* O interstitial near the amorphous HfO2/monolayer WS2 interface, 0.1 Å into the monolayer WS2 from interface 1, bonded to 1 S at charge 0, bonded to 1 H + 1 Hf at charge -2: r2SCAN+rVV10 (remark: one site in one model; a metastable level in HSE06; the same calculation in HSE06 missed its lab check) (0/-1) charge transition level above the VBM of monolayer WS2 1.58 eV